Sc3In(AsO4)4 (P-4m2), (100) surface | r2SCAN | surface energy 0.67 J/m²
CsVN2 (Fd-3m) | r2SCAN | density 4.89 g/cm³ | energy above competing phases -198 meV/atom | cohesive energy 4.70 eV/atom
4H-gallium arsenide | DD-r2SCANH with spin-orbit coupling | excess of the least direct gap over the band gap by DD-r2SCANH 0.00 eV
In$_2$MgK$_2$Cs$_2$As$_4$ (Pbcm) | r2SCAN+rVV10 | shear modulus 10 GPa | Young's modulus 27 GPa
Gd₃MgAlSi₃O₁₀N₂ (I4₁/a) | r2SCAN | volume 11.1 Å³ per atom
CsNiRhGe2 (I-4m2) | r2SCAN | formation energy -0.35 eV per atom
AlHf$_9$Si$_4$ (I4/mcm) | r2SCAN | bulk modulus 141 GPa
Ni3Ru2Al6 (Immm) | r2SCAN | formation energy -0.70 eV per atom
ZnMg$_4$O$_5$ (Immm) | HSE06 | volume 9.4 Å³ per atom
MgZnC$_2$N$_4$ (I2$_1$2$_1$2$_1$) | r2SCAN | shear modulus 20 GPa | Young's modulus 55 GPa
SrCaEr6Ir14Si14 (Pmm2) | r2SCAN | formation energy -1.10 eV per atom
Sr2Si5N8 (Pmn21) | r2SCAN | volume 12.1 Å³ per atom
HfPd$_2$Ba$_4$O$_8$ (001) surface (I$\bar{4}$m2) | the study of adsorption in HSE06+D4 (starting from r2SCAN's structures) | adsorption energy of CO by HSE06+D4 -0.88 eV
Ru$_2$Ba$_5$O$_{10}$ (P6$_3$/mmc) | r2SCAN | formation energy -2.35 eV per atom
NaAc3CdO6 (R-3c) | HSE06 | calculated least direct gap 3.72 eV
Ta$_4$YC$_5$ (I4/m) | r2SCAN | formation energy -0.62 eV per atom
X2-scandium oxyorthosilicate (10$\bar{1}$) surface (C2/c), slab: large | the study of adsorption in HSE06+D4 (starting from r2SCAN's structures) | adsorption energy of OH by HSE06+D4 1.82 eV
Ba$_7$I$_2$F$_{12}$ (12$\bar{3}$1) surface (P$\bar{6}$) | r2SCAN | surface energy 0.45 J/m²
W9Tc11Zn3Si37 (P4mm), interstitial H | r2SCAN | binding energy of one added H atom -1.60 eV
Pd$_6$YO$_8$ (Fm$\bar{3}$m) | r2SCAN | density 6.44 g/cm³ | energy above competing phases 12 meV/atom | cohesive energy 4.57 eV/atom | states at Fermi level 0.63 per eV per atom
Tm2BeO4 (Pnma) | r2SCAN | formation energy -3.68 eV per atom
sodium yttrium orthosilicate (NaYSiO$_4$) (Pnma) | PBEsol, at the ground state's structure | estimated depth of Ce³⁺'s 5d level below the conduction band 0.10 eV
Ga$_2$BAs$_3$ (310) surface (Cmc2$_1$) | r2SCAN | surface energy 0.70 J/m²
Si$_4$B$_2$O$_{11}$ (C2/m) | HSE06 | calculated band gap 7.40 eV
Ta$_4$Hf$_3$Ba$_8$O$_{24}$ (P$\bar{3}$m1) | r2SCAN | volume 14.4 Å³ per atom
Si$_{39}$P$_2$Se$_{40}$S$_{39}$ (P1) | HSE06 | calculated band gap 3.00 eV
Mn$_5$Ge$_4$O$_{18}$ (C2/m) | r2SCAN | elongation of the equilibrium shape 1.5 | flatness of the equilibrium shape 1.07 | share of the equilibrium shape on its main form of face 29 % | mean surface energy of the equilibrium shape 1.38 J/m² | formation energy of a 5 nm particle -1.810 eV per atom
Pb$_3$Ge$_2$Se$_6$ (01$\bar{1}$2) surface (R$\bar{3}$c) | r2SCAN | ionization energy 5.85 eV
MgCa$_3$Se$_4$ (Pm$\bar{3}$m) | the study of doping limits (r2SCAN+rVV10, against HSE06's band edges) | n-type doping limit below the conduction-band bottom -0.28 eV
V$_3$Sr$_5$O$_{13}$ (P$\bar{6}$) | HSE06 | calculated band gap 3.74 eV
Sc$_3$SbTe (P4/nmm) | r2SCAN | volume 24.1 Å³ per atom
CdZr (Cmcm) | PBEsol | formation energy -0.09 eV per atom